Relaxed structures from a DFT study of Si substituting for Al at the coincidence interface of Al3Sc(111) with Si-terminated 3C-SiC(111)

They can include metastable forms and reference structures, such as a clean host or a free molecule. Learned potentials proposed many of the starting structures, and made any amorphous part.

A slab (Al71C52Sc24Si53, net moment 1 μB), relaxed in r2SCAN with the first 42 atoms held:
200
Lattice="11.5584 0 0 -5.7792 10.0099 0 0 0 35.03" pbc="T T F"
Si 0.038 0.011 13.966
Si 3.166 0.738 13.956
Si 6.247 1.494 13.966
Si 9.35 2.297 14.007
Si 0.934 3.042 13.97
Si 4.047 3.822 13.999
Si 7.133 4.646 13.97
Si -1.353 5.386 13.966
Si 1.764 6.127 13.999
Si 4.901 6.952 13.999
Si -3.546 7.731 13.956
Si -0.467 8.432 13.956
Si 2.645 9.213 13.97
C 1.39 1.29 14.541
C 4.519 2.018 14.539
C -3.136 5.917 14.541
C -0.034 6.62 14.539
C 6.227 8.263 14.539
C -2.209 8.97 14.476
C 0.899 9.693 14.541
C 9.83 0.523 14.655
C 7.574 2.768 14.655
C -0.912 3.6 14.655
C 2.263 4.312 14.652
C 5.369 5.163 14.652
C 3.079 7.427 14.652
Al 4.756 1.57 16.538
Al -0.542 6.639 16.538
Al 6.497 8.692 16.538
Al 1.865 1.313 16.568
Al 10.68 1.352 16.554
Al 7.867 1.618 16.554
Al -2.055 3.921 16.554
Sc 6.381 3.928 16.563
Sc 0.688 4.052 16.563
Al -3.393 6.317 16.568
Sc 3.642 8.921 16.563
Al 0.681 9.271 16.568
Al 3.391 4.073 16.657
Al 5.011 6.259 16.657
Al 2.309 6.569 16.657
Sc -2.209 8.97 16.673
Si 3.124 0.758 6.499
Si 6.238 1.525 6.498
Si 9.356 2.296 6.507
Si 0.902 3.071 6.504
Si 4.009 3.841 6.502
Si 7.128 4.599 6.503
Si -1.32 5.377 6.504
Si 1.788 6.153 6.502
Si 4.908 6.91 6.502
Si -3.543 7.683 6.5
Si -0.434 8.456 6.502
Si 2.686 9.226 6.499
Si -5.762 9.995 6.502
C 9.798 0.501 7.079
C 1.346 1.277 7.078
C 4.457 2.045 7.074
C 7.576 2.803 7.078
C -0.875 3.586 7.082
C 2.233 4.359 7.081
C 5.352 5.114 7.08
C -3.101 5.888 7.078
C 0.011 6.665 7.08
C 3.132 7.429 7.078
C 6.238 8.199 7.077
C -2.212 8.973 7.073
C 0.904 9.736 7.074
Si 9.798 0.502 8.98
Si 1.347 1.278 8.98
Si 4.459 2.041 8.977
Si 7.572 2.804 8.98
Si -0.878 3.586 8.982
Si 2.235 4.358 8.983
Si 5.348 5.115 8.983
Si -3.103 5.889 8.98
Si 0.012 6.664 8.98
Si 3.133 7.429 8.981
Si 6.239 8.201 8.979
Si -2.21 8.972 8.973
Si 0.907 9.736 8.977
C 4.908 0.243 9.57
C 8.023 1.008 9.582
C -0.432 1.793 9.583
C 2.68 2.564 9.583
C 5.793 3.318 9.584
C 8.898 4.089 9.584
C 0.456 4.87 9.586
C 3.573 5.633 9.591
C 6.675 6.399 9.584
C -1.769 7.172 9.572
C 1.357 7.94 9.583
C 4.465 8.714 9.585
C -3.988 9.489 9.572
Si 4.91 0.235 11.464
Si 8.024 1.012 11.477
Si -0.434 1.792 11.478
Si 2.688 2.557 11.479
Si 5.795 3.31 11.48
Si 8.9 4.087 11.478
Si 0.447 4.87 11.481
Si 3.571 5.634 11.489
Si 6.677 6.408 11.48
Si -1.775 7.174 11.465
Si 1.348 7.937 11.479
Si 4.471 8.721 11.48
Si -3.982 9.493 11.465
C 0.017 0.01 12.071
C 3.135 0.768 12.054
C 6.256 1.513 12.07
C 9.35 2.297 12.103
C 0.894 3.084 12.084
C 4.023 3.842 12.099
C 7.117 4.591 12.084
C -1.341 5.369 12.071
C 1.793 6.138 12.099
C 4.897 6.921 12.099
C -3.556 7.69 12.055
C -0.425 8.444 12.054
C 2.701 9.226 12.084
Al 0.627 2.306 18.893
Sc 3.476 2.301 18.896
Al 6.431 2.31 18.887
Sc 9.351 2.297 18.923
Al 7.926 4.749 18.892
Al -0.738 4.821 18.886
Sc 6.505 7.22 18.896
Al -2.155 7.297 18.949
Sc 0.732 7.383 18.895
Al -3.683 9.76 18.95
Al 2.163 9.847 18.893
Al 5.021 9.772 18.889
Al -0.786 9.852 18.948
Al 2.079 4.807 18.961
Al 5.035 4.756 18.96
Al 3.6 7.341 18.962
Sc 0.667 0.623 21.25
Sc 6.465 0.645 21.244
Sc -2.194 5.624 21.248
Al 3.556 0.628 21.288
Al 9.354 0.621 21.285
Al -0.76 3.135 21.284
Al 2.105 3.135 21.28
Al 5.005 3.128 21.286
Al 7.902 3.132 21.278
Sc 3.573 5.634 21.267
Al 6.469 5.616 21.279
Al 0.686 5.651 21.292
Al -3.645 8.124 21.29
Al -0.754 8.148 21.288
Al 5.022 8.132 21.303
Al 2.143 8.154 21.286
Al -0.765 1.461 23.644
Al 2.117 1.456 23.644
Al 5.016 1.466 23.635
Al 7.897 1.472 23.622
Al -2.199 3.961 23.645
Al 3.572 3.971 23.643
Sc 6.467 3.97 23.644
Al -3.642 6.465 23.645
Al -0.755 6.468 23.649
Al 2.128 6.472 23.647
Al 5.02 6.473 23.645
Al -5.101 8.967 23.646
Al 0.674 8.982 23.626
Sc 0.686 3.963 23.654
Sc -2.209 8.967 23.652
Sc 3.549 8.987 23.699
Sc 9.323 2.238 25.977
Sc 3.574 2.297 25.968
Al 6.448 2.341 26.008
Al 5.047 4.786 26.041
Al 7.898 4.779 26.045
Al -2.192 7.322 26.047
Sc 6.474 7.296 25.974
Sc 0.721 7.359 25.976
Al -3.626 9.788 26.044
Al -0.806 9.797 26.013
Si 2.18 9.775 26.022
Al 0.678 2.327 26.057
Al -0.732 4.784 26.054
Al 2.101 4.79 26.056
Al 3.593 7.324 26.062
Al 5.013 9.78 26.061
Sc 6.522 0.596 28.205
Sc 0.701 0.623 28.337
Sc -2.193 5.627 28.339
Sc 3.59 5.624 28.334
Al 3.605 0.596 28.484
Al 9.384 0.583 28.521
Al -0.729 3.133 28.503
Al 2.123 3.137 28.495
Al 5.064 3.123 28.481
Al 7.899 3.132 28.475
Al 0.701 5.609 28.5
Al 6.478 5.592 28.497
Al -3.605 8.146 28.495
Al -0.765 8.148 28.472
Al 2.184 8.133 28.522
Al 5.019 8.137 28.51

A slab (Al71C52Sc24Si53, net moment 12.8 μB), relaxed in r2SCAN with the first 42 atoms held:
200
Lattice="11.5584 0 0 -5.7792 10.0099 0 0 0 35.03" pbc="T T F"
Si 0.038 0.011 13.966
Si 3.166 0.738 13.956
Si 6.247 1.494 13.966
Si 9.35 2.297 14.007
Si 0.934 3.042 13.97
Si 4.047 3.822 13.999
Si 7.133 4.646 13.97
Si -1.353 5.386 13.966
Si 1.764 6.127 13.999
Si 4.901 6.952 13.999
Si -3.546 7.731 13.956
Si -0.467 8.432 13.956
Si 2.645 9.213 13.97
C 1.39 1.29 14.541
C 4.519 2.018 14.539
C -3.136 5.917 14.541
C -0.034 6.62 14.539
C 6.227 8.263 14.539
C -2.209 8.97 14.476
C 0.899 9.693 14.541
C 9.83 0.523 14.655
C 7.574 2.768 14.655
C -0.912 3.6 14.655
C 2.263 4.312 14.652
C 5.369 5.163 14.652
C 3.079 7.427 14.652
Al 4.756 1.57 16.538
Al -0.542 6.639 16.538
Al 6.497 8.692 16.538
Al 1.865 1.313 16.568
Al 10.68 1.352 16.554
Al 7.867 1.618 16.554
Al -2.055 3.921 16.554
Sc 6.381 3.928 16.563
Sc 0.688 4.052 16.563
Al -3.393 6.317 16.568
Sc 3.642 8.921 16.563
Al 0.681 9.271 16.568
Al 3.391 4.073 16.657
Al 5.011 6.259 16.657
Al 2.309 6.569 16.657
Sc -2.209 8.97 16.673
Si 3.125 0.759 6.491
Si 6.237 1.525 6.494
Si 9.35 2.297 6.495
Si 0.902 3.071 6.495
Si 4.013 3.837 6.494
Si 7.124 4.604 6.495
Si -1.321 5.378 6.494
Si 1.794 6.149 6.494
Si 4.905 6.915 6.494
Si -3.543 7.685 6.491
Si -0.428 8.457 6.491
Si 2.685 9.226 6.495
Si -5.763 9.998 6.494
C 9.798 0.501 7.077
C 1.347 1.275 7.076
C 4.458 2.041 7.075
C 7.57 2.808 7.077
C -0.877 3.583 7.077
C 2.236 4.353 7.079
C 5.347 5.118 7.079
C -3.101 5.888 7.076
C 0.015 6.662 7.075
C 3.129 7.429 7.079
C 6.239 8.199 7.075
C -2.208 8.97 7.069
C 0.907 9.739 7.076
Si 9.799 0.501 8.979
Si 1.348 1.276 8.979
Si 4.459 2.039 8.978
Si 7.57 2.806 8.979
Si -0.878 3.584 8.979
Si 2.236 4.355 8.982
Si 5.346 5.117 8.982
Si -3.102 5.888 8.978
Si 0.013 6.662 8.978
Si 3.131 7.429 8.982
Si 6.24 8.2 8.978
Si -2.209 8.97 8.971
Si 0.908 9.738 8.979
C 4.908 0.242 9.569
C 8.024 1.011 9.581
C -0.432 1.792 9.581
C 2.68 2.562 9.582
C 5.791 3.319 9.583
C 8.899 4.088 9.581
C 0.456 4.868 9.583
C 3.571 5.634 9.59
C 6.676 6.398 9.582
C -1.768 7.171 9.569
C 1.356 7.94 9.582
C 4.465 8.714 9.583
C -3.987 9.488 9.569
Si 4.91 0.235 11.464
Si 8.025 1.013 11.477
Si -0.433 1.792 11.477
Si 2.688 2.557 11.479
Si 5.794 3.31 11.48
Si 8.9 4.087 11.477
Si 0.447 4.87 11.48
Si 3.571 5.634 11.489
Si 6.677 6.408 11.479
Si -1.775 7.173 11.464
Si 1.348 7.937 11.479
Si 4.471 8.721 11.48
Si -3.982 9.493 11.464
C 0.017 0.01 12.069
C 3.135 0.768 12.053
C 6.256 1.513 12.069
C 9.35 2.297 12.101
C 0.894 3.084 12.083
C 4.023 3.842 12.098
C 7.117 4.591 12.083
C -1.341 5.369 12.069
C 1.793 6.138 12.098
C 4.897 6.921 12.098
C -3.556 7.689 12.053
C -0.426 8.444 12.053
C 2.701 9.227 12.083
Al 0.628 2.307 18.895
Sc 3.477 2.3 18.897
Al 6.431 2.309 18.888
Sc 9.351 2.297 18.924
Al 7.925 4.748 18.894
Al -0.737 4.821 18.887
Sc 6.506 7.218 18.895
Sc 0.731 7.383 18.897
Al 2.163 9.848 18.893
Al 5.022 9.772 18.888
Al 2.079 4.806 18.961
Al 5.035 4.755 18.96
Al -2.154 7.3 18.951
Al 3.601 7.341 18.96
Al -3.682 9.76 18.951
Al -0.786 9.852 18.951
Sc -2.194 5.624 21.249
Sc 0.668 0.623 21.253
Al 3.557 0.627 21.292
Sc 6.466 0.644 21.251
Al 9.356 0.622 21.281
Al -0.757 3.137 21.283
Al 2.107 3.135 21.282
Al 5.004 3.126 21.288
Al 7.904 3.131 21.28
Al 0.686 5.646 21.292
Sc 3.573 5.634 21.267
Al 6.47 5.615 21.278
Al -3.642 8.124 21.291
Al -0.755 8.15 21.294
Al 5.03 8.127 21.291
Al 2.143 8.153 21.283
Al -0.763 1.462 23.644
Al 2.123 1.46 23.648
Al 5.017 1.464 23.646
Al 7.908 1.466 23.642
Al -2.2 3.964 23.639
Al 3.571 3.964 23.641
Sc 6.466 3.966 23.648
Al -3.647 6.467 23.643
Al -0.761 6.469 23.648
Al 2.13 6.471 23.649
Al 5.024 6.468 23.64
Al 0.684 8.979 23.648
Sc 0.684 3.966 23.66
Al -5.095 8.965 23.652
Sc -2.206 8.972 23.662
Sc 3.575 8.974 23.653
Sc 3.575 2.301 25.976
Al 6.464 2.313 26.037
Sc 9.355 2.302 25.978
Al 5.051 4.776 26.022
Al 7.878 4.776 26.027
Al -2.206 7.328 26.05
Sc 0.686 7.306 25.98
Al 3.576 7.329 26.046
Sc 6.465 7.287 25.984
Al 0.685 2.334 26.058
Al -0.741 4.793 26.063
Al 2.111 4.793 26.064
Al -3.628 9.792 26.055
Al -0.791 9.788 26.056
Al 2.163 9.787 26.053
Al 5.001 9.794 26.052
Sc 0.686 0.645 28.346
Sc 6.466 0.612 28.334
Sc -2.285 5.633 28.335
Sc 3.661 5.635 28.331
Si 6.47 5.597 28.371
Al 3.578 0.604 28.499
Al 9.356 0.604 28.5
Al 5.074 3.126 28.481
Al 7.86 3.127 28.483
Al -0.757 3.165 28.517
Al 2.131 3.167 28.513
Al 0.691 5.612 28.513
Al -0.805 8.134 28.508
Al 2.178 8.13 28.511
Al -3.654 8.169 28.492
Al 5.025 8.173 28.49

A slab (Al71C52Sc24Si53, net moment 9.2 μB), relaxed in r2SCAN with the first 42 atoms held:
200
Lattice="11.5584 0 0 -5.7792 10.0099 0 0 0 35.03" pbc="T T F"
Si 0.038 0.011 13.966
Si 3.166 0.738 13.956
Si 6.247 1.494 13.966
Si 9.35 2.297 14.007
Si 0.934 3.042 13.97
Si 4.047 3.822 13.999
Si 7.133 4.646 13.97
Si -1.353 5.386 13.966
Si 1.764 6.127 13.999
Si 4.901 6.952 13.999
Si -3.546 7.731 13.956
Si -0.467 8.432 13.956
Si 2.645 9.213 13.97
C 1.39 1.29 14.541
C 4.519 2.018 14.539
C -3.136 5.917 14.541
C -0.034 6.62 14.539
C 6.227 8.263 14.539
C -2.209 8.97 14.476
C 0.899 9.693 14.541
C 9.83 0.523 14.655
C 7.574 2.768 14.655
C -0.912 3.6 14.655
C 2.263 4.312 14.652
C 5.369 5.163 14.652
C 3.079 7.427 14.652
Al 4.756 1.57 16.538
Al -0.542 6.639 16.538
Al 6.497 8.692 16.538
Al 1.865 1.313 16.568
Al 10.68 1.352 16.554
Al 7.867 1.618 16.554
Al -2.055 3.921 16.554
Sc 6.381 3.928 16.563
Sc 0.688 4.052 16.563
Al -3.393 6.317 16.568
Sc 3.642 8.921 16.563
Al 0.681 9.271 16.568
Al 3.391 4.073 16.657
Al 5.011 6.259 16.657
Al 2.309 6.569 16.657
Sc -2.209 8.97 16.673
Si 1.347 1.276 4.896
Si 0.058 0.028 6.529
Si 3.07 0.776 6.527
Si 6.234 1.524 6.478
Si 9.342 2.297 6.479
Si 0.915 3.015 6.53
Si 4.016 3.845 6.476
Si 7.124 4.605 6.481
Si -1.317 5.376 6.478
Si 1.79 6.148 6.477
Si 4.905 6.92 6.478
Si -3.539 7.679 6.473
Si -0.428 8.462 6.475
Si 2.689 9.224 6.479
C 4.44 2.039 7.048
C 6.246 8.217 7.048
C -2.221 8.985 7.042
C 9.815 0.505 7.051
C 7.564 2.807 7.068
C -0.866 3.568 7.051
C 2.23 4.337 7.052
C 5.349 5.124 7.07
C -3.097 5.884 7.066
C 0.012 6.663 7.065
C 3.129 7.427 7.069
C 0.91 9.741 7.066
C 1.348 1.275 7.265
Si 9.804 0.502 8.972
Si 4.454 2.039 8.971
Si 7.57 2.805 8.971
Si -0.875 3.58 8.972
Si 2.233 4.351 8.975
Si 5.345 5.118 8.974
Si -3.101 5.889 8.971
Si 0.013 6.664 8.97
Si 3.129 7.429 8.975
Si 6.242 8.205 8.97
Si -2.212 8.975 8.964
Si 0.909 9.738 8.971
Si 1.348 1.276 9.091
C 4.908 0.243 9.559
C 8.028 1.01 9.569
C -0.442 1.795 9.605
C 2.688 2.571 9.606
C 5.788 3.318 9.571
C 8.901 4.088 9.569
C 0.455 4.868 9.572
C 3.568 5.632 9.577
C 6.675 6.402 9.57
C -1.769 7.176 9.557
C 1.356 7.941 9.574
C 4.466 8.714 9.572
C -3.984 9.478 9.593
Si 4.91 0.235 11.461
Si 8.025 1.012 11.473
Si -0.444 1.795 11.493
Si 2.695 2.565 11.496
Si 5.794 3.31 11.475
Si 8.9 4.088 11.473
Si 0.446 4.871 11.477
Si 3.57 5.634 11.485
Si 6.676 6.408 11.475
Si -1.774 7.174 11.46
Si 1.347 7.937 11.476
Si 4.471 8.721 11.477
Si -3.979 9.483 11.481
C -0.426 8.445 12.047
C 0.016 0.009 12.069
C 3.136 0.768 12.053
C 6.256 1.513 12.062
C 9.344 2.299 12.103
C 0.893 3.086 12.083
C 4.027 3.846 12.099
C 7.117 4.591 12.074
C -1.341 5.369 12.062
C 1.793 6.139 12.092
C 4.896 6.921 12.09
C -3.554 7.684 12.055
C 2.701 9.227 12.077
Al 0.63 2.307 18.897
Sc 3.478 2.302 18.895
Al 6.431 2.311 18.889
Sc 9.351 2.298 18.921
Al 7.926 4.748 18.894
Al -0.736 4.821 18.887
Sc 6.506 7.22 18.9
Sc 0.731 7.383 18.897
Al 2.164 9.847 18.892
Al 5.023 9.772 18.888
Al -0.787 9.852 18.95
Al 2.079 4.806 18.962
Al 5.036 4.755 18.961
Al -2.153 7.3 18.952
Al 3.602 7.34 18.961
Al -3.68 9.76 18.951
Sc 6.467 0.643 21.246
Sc 0.669 0.618 21.253
Al 3.56 0.623 21.287
Al 9.356 0.619 21.276
Al -0.755 3.138 21.277
Al 2.107 3.136 21.277
Al 5.007 3.128 21.291
Al 7.903 3.133 21.282
Sc -2.195 5.625 21.252
Al 0.687 5.645 21.291
Sc 3.577 5.635 21.272
Al 6.471 5.612 21.287
Al -3.642 8.121 21.297
Al -0.755 8.149 21.294
Al 5.031 8.123 21.297
Al 2.143 8.151 21.283
Al -0.765 1.464 23.626
Al 2.129 1.461 23.629
Al 5.017 1.459 23.635
Al 7.912 1.461 23.63
Al -2.201 3.977 23.645
Al 3.576 3.977 23.649
Al -0.757 6.466 23.644
Al 2.131 6.467 23.646
Al 0.685 8.971 23.648
Sc 0.687 3.965 23.656
Sc 6.468 3.961 23.656
Al -3.648 6.466 23.663
Al 5.03 6.466 23.661
Al -5.093 8.966 23.662
Sc -2.204 8.966 23.663
Sc 3.576 8.967 23.654
Sc 3.576 2.293 25.945
Sc 9.357 2.294 25.947
Al 0.688 2.332 26.034
Al 6.467 2.289 26.029
Sc 0.688 7.295 25.976
Al -3.624 9.814 26.038
Al 4.998 9.813 26.035
Al -0.739 4.786 26.062
Al 2.113 4.785 26.064
Al 5.048 4.775 26.06
Al 7.886 4.775 26.063
Al -2.209 7.308 26.055
Al 3.585 7.311 26.054
Sc 6.467 7.301 26.06
Al -0.795 9.779 26.053
Al 2.169 9.78 26.052
Sc 6.467 0.617 28.333
Sc 0.687 0.689 28.335
Sc -2.24 5.648 28.367
Sc 3.617 5.65 28.366
Al -3.525 8.3 28.423
Al 4.902 8.298 28.427
Al 3.592 0.652 28.496
Al 9.343 0.651 28.498
Al 5.009 3.069 28.459
Al 7.927 3.071 28.466
Al -0.736 3.191 28.478
Al 2.115 3.189 28.478
Al 0.69 5.626 28.516
Al -0.752 8.138 28.509
Al 2.127 8.135 28.509
